Within HSE12, FeCoTe₄ in P2/m, No. 10 is found to have a net magnetic moment of 0.35 μB/atom.